Calculated properties

monoclinic vanadium diarsenide (C2/m) / r2SCAN+rVV10 / r2SCAN+rVV10 work of adhesion to MgO(001): 0.45 J/m2 / specific interfacial energy σ with the (001) face of MgO calculated using r2SCAN+rVV10: 2.03 J/m2 / wetting ratio with the (001) surface of MgO calculated using r2SCAN with rVV10 nonlocal correlation: 0.18
CrNi8 (I4/mmm) / r2SCAN+rVV10 / r2SCAN+rVV10 work of adhesion to MgO(001): 1.17 J/m2 / specific interfacial energy σ with the (001) face of MgO calculated using r2SCAN+rVV10: 3.02 J/m2 / wetting ratio with the (001) surface of MgO calculated using r2SCAN with rVV10 nonlocal correlation: 0.20
orthorhombic Nb1 Sn2 (Fddd) / r2SCAN+rVV10 / r2SCAN+rVV10 work of adhesion to MgO(001): 0.57 J/m2
rhombohedral Sb1 Sc3 Te2 (R-3m), partner: MgO(001) / r2SCAN+rVV10 / r2SCAN+rVV10 work of adhesion to MgO(001): 0.24 J/m2 / wetting ratio with the (001) surface of MgO calculated using r2SCAN with rVV10 nonlocal correlation: 0.14 / specific interfacial energy σ with the (001) face of MgO calculated using r2SCAN+rVV10: 1.85 J/m2
orthorhombic Fe1 Si1 Ta1 (Pnma) / r2SCAN+rVV10 / r2SCAN+rVV10 work of adhesion to MgO(001): 1.04 J/m2 / specific interfacial energy σ with the (001) face of MgO calculated using r2SCAN+rVV10: 3.22 J/m2 / wetting ratio with the (001) surface of MgO calculated using r2SCAN with rVV10 nonlocal correlation: 0.17
ZrNbGa6 (P4/mmm) / r2SCAN+rVV10 / r2SCAN+rVV10 work of adhesion to MgO(001): 0.71 J/m2 / specific interfacial energy σ with the (001) face of MgO calculated using r2SCAN+rVV10: 2.18 J/m2 / wetting ratio with the (001) surface of MgO calculated using r2SCAN with rVV10 nonlocal correlation: 0.22
bcc vanadium, partner: MgO(001), face: (1 1 0) / r2SCAN+rVV10 / r2SCAN+rVV10 work of adhesion to MgO(001): 1.06 J/m2
monoclinic Sc4 Si1 Te3 (P2/c) / r2SCAN+rVV10 / r2SCAN+rVV10 work of adhesion to MgO(001): 0.70 J/m2 / specific interfacial energy σ with the (001) face of MgO calculated using r2SCAN+rVV10: 1.25 J/m2 / wetting ratio with the (001) surface of MgO calculated using r2SCAN with rVV10 nonlocal correlation: 0.51
anti-CdI2-type tantalum hemicarbide, partner: MgO(001), face: (0 0 1) / r2SCAN+rVV10 / r2SCAN+rVV10 work of adhesion to MgO(001): 0.97 J/m2
tetragonal Ni1 Pd2 (I4/mmm) / r2SCAN+rVV10 / r2SCAN+rVV10 work of adhesion to MgO(001): 1.10 J/m2
hexagonal Nb3 Te4 (P6_3/m), partner: MgO(001) / r2SCAN+rVV10 / r2SCAN+rVV10 work of adhesion to MgO(001): 0.73 J/m2 / wetting ratio with the (001) surface of MgO calculated using r2SCAN with rVV10 nonlocal correlation: 0.56
hexagonal C2 Cr1 Sc1 (P6_3/mmc) / r2SCAN+rVV10 / r2SCAN+rVV10 work of adhesion to MgO(001): 0.90 J/m2 / wetting ratio with the (001) surface of MgO calculated using r2SCAN with rVV10 nonlocal correlation: 0.18
orthorhombic Au1 Ge2 La2 Zn1 (Pmm2) / r2SCAN+rVV10 / r2SCAN+rVV10 work of adhesion to MgO(001): 0.90 J/m2
monoclinic As3 N1 Sn2 Zn2 (C2) / r2SCAN+rVV10 / r2SCAN+rVV10 work of adhesion to MgO(001): 0.34 J/m2 / wetting ratio with the (001) surface of MgO calculated using r2SCAN with rVV10 nonlocal correlation: 0.20